Simulation summary

## Ti5Sb (Cmmm)
r²SCAN results
calculated band gap: 0.00 eV

## Bi6Cu2GeSe14Si (P3)
HSE06 results
calculated band gap: 1.87 eV

## Ba4Ir2O9 (P-3m1)
r²SCAN results
calculated band gap: 0.00 eV

## Ga4Ge2Sc3(10-10) surface (P-62m), 5.9 Å slab
HSE12 results
calculated band gap: 0.00 eV

## Ag3NaSSe3Zr (R3m)
HSE06 results
calculated band gap: 2.10 eV

## Ga3NAsSb (Imm2), (100) surface, 7.5 Å film
HSE06 results
calculated band gap: 0.00 eV

## Ca2Sr5 (C2/m)
MGGAC results
calculated band gap: 0.00 eV

## Sc5GeTe5 (C2/m), (100) surface, 12.1 Å film
HSE06 results
calculated band gap: 0.00 eV

## Sc2W2C3 (C2/m), (001) surface, 15.5 Å film
HSE12 results
calculated band gap: 0.00 eV

## AlMn(110) surface (Pm-3m), 18.5 Å slab
HSE12s results
calculated band gap: 0.00 eV

## AgBr6CsRu (P312)
HSE06 results
remark: doubtful: the cells may be in different spin or electronic states, so their differences needn't come from the stated change
calculated band gap: 0.19 eV

## Au5LaY4, (110) surface slab, approx. thickness 10 Å, Ag instead of the outermost Au
HSE06 results
calculated band gap: 0.00 eV

## InSe3Y4(100) surface (I4/mmm), 5.8 Å slab
HSE06 results
calculated band gap: 0.00 eV

## AlPt2Y(10-10) surface (P63/mmc), 7.5 Å slab
PBEsol results
calculated band gap: 0.00 eV

## AuKTe2(100) surface (P4/mbm), 16.1 Å slab
r²SCAN results
calculated band gap: 1.00 eV

## Au2AgZn (P4/mmm), (110) surface, 10.4 Å film
HSE12s results
calculated band gap: 0.00 eV

## InMgZn (P-6m2)
rVV10 results
calculated band gap: 0.00 eV

## Co5Te6 (R-3)
HSE06 results
calculated band gap: 0.00 eV

## AuCu2La, (11-20) surface slab, ~9 Å thick, indexed on the ordered crystal's axes, outermost Au replaced by Zn
HSE06 results
calculated band gap: 0.00 eV

## Sc5S2 (C2/c), (001) surface, 9.3 Å film
HSE06 results
calculated band gap: 0.00 eV

## Al4AsGaP4(010) surface (Cm), 7.8 Å slab
HSE06 results
calculated band gap: 2.02 eV

## BeZnSi2P4 (Ama2)
HSE12 results
calculated band gap: 0.71 eV

## AlIr2TiY(100) surface (I-4m2), 8.0 Å slab
r²SCAN results
calculated band gap: 0.00 eV

## Ga2InN6ScY2 (Amm2)
r²SCAN results
calculated band gap: 0.00 eV

## NbIr (Pmma), (100) surface, 20.5 Å film
HSE06 results
calculated band gap: 0.00 eV
expt.: bulk NbIr (phase not stated): band gap = 0 eV (a metal, no gap)

## ordered AlP0.6As0.4, (010) surface slab, thickness ≈ 8 Å, indexed as {110} in the underlying cubic cell, Sb substituted for the outermost As
HISS results
calculated band gap: 1.98 eV

## MoPt (P4/mmm), (101) surface, 6.8 Å film
PBEsol results
calculated band gap: 0.00 eV

## O2Y(010) surface (C2/m), 7.4 Å slab
PBEsol results
calculated band gap: 2.79 eV

## Ba2In4IrPd(110) surface (Amm2), 9.8 Å slab
r²SCAN results
calculated band gap: 0.00 eV

## Al2Co3Mo3 (R32)
HSE06 results
calculated band gap: 0.00 eV

## KLiS, (100) surface slab, approx. thickness 13 Å, Na instead of the outermost K
HISS+SOC results
calculated band gap: 4.01 eV

## CaFe2PSi (I4mm)
mBEEF results
calculated band gap: 0.00 eV